At the MACE-MPA-0+D3(BJ) (machine-learned potential) level, Bi₂Sr₃Se₆ [R3̄m, #166] shows a shear modulus (VRH average) of 23.69 GPa, an aggregate Young's modulus Y (VRH) of 60.09 GPa, a c11 of 79.65 GPa, a c12 of 24.51 GPa, a c13 of 30.08 GPa and a c33 of 61.79 GPa. According to PET-OMat-S (machine-learned potential), Mo₅Nb₂ [R3̄m, #166] has a shear modulus (VRH average) of 89.92 GPa, an aggregate Young's modulus Y (VRH) of 238.5 GPa, a VRH Poisson's ratio of 0.326, a longitudinal sound velocity vl (polycrystalline) of 6.026 km/s, a vt (polycrystal) of 3.060 km/s and a Debye temperature (elastic) of 401.5 K. At the r2SCAN meta-GGA level, HgMgSe₂ [P4̄m2, #115] shows a shear modulus (VRH average) of 15.58 GPa, an aggregate Young's modulus Y (VRH) of 42.34 GPa, a c11 of 76.75 GPa, a c12 of 30.78 GPa and a c13 of 44.13 GPa. According to MACE-MPA-0 (machine-learned potential), Mn₂K₂STeSe [Cm, #8] has a shear modulus (VRH average) of 7.73 GPa, an aggregate Young's modulus Y (VRH) of 20.26 GPa, a VRH Poisson's ratio of 0.311, a longitudinal sound velocity vl (polycrystalline) of 2.891 km/s, a vt (polycrystal) of 1.514 km/s and a Debye temperature (elastic) of 162.2 K. According to r2SCAN+D3(BJ), TiZrS₄ [C2/m, #12] has a shear modulus (VRH average) of 28.61 GPa, an aggregate Young's modulus Y (VRH) of 69.67 GPa and a VRH Poisson's ratio of 0.218. According to MACE-MPA-0 (machine-learned potential), Bi₃O₄Cl [P4/mmm, #123] has a shear modulus (VRH average) of 21.74 GPa, an aggregate Young's modulus Y (VRH) of 58.76 GPa, a c11 of 141.7 GPa, a c12 of 78.92 GPa, a c13 of 33.32 GPa and a c33 of 74.06 GPa. According to PET-OMat-S (machine-learned potential), ZrTi₅CrN₇ [R3m, #160] has a shear modulus (VRH average) of 148.4 GPa, an aggregate Young's modulus Y (VRH) of 373.6 GPa, a c11 of 461.5 GPa, a c12 of 165.8 GPa, a c13 of 166.8 GPa and a c33 of 401.3 GPa. According to PET-MAD-S 1.6 (machine-learned potential), HgZn₂CdS₄ [I4̄, #82] has a shear modulus (VRH average) of 22.30 GPa, an aggregate Young's modulus Y (VRH) of 60.11 GPa, a c11 of 84.66 GPa, a c12 of 58.01 GPa, a c13 of 57.07 GPa and a c33 of 79.54 GPa.